First-principles data

| crystal | space group | method | result |
|---|---|---|---|
| Rh2FeSb | I4/mmm | DFT (r2SCAN) | mean Bader atomic volume of rhodium 16.1 Å^3; mean Bader atomic volume of iron 10.7 Å^3; mean Bader atomic volume of antimony 16.5 Å^3 |
| Ca3RhSn3 | C2/m | DFT (r2SCAN) | mean Bader atomic volume of calcium 15.4 Å^3; mean Bader atomic volume of rhodium 28.0 Å^3; mean Bader atomic volume of tin 37.7 Å^3 |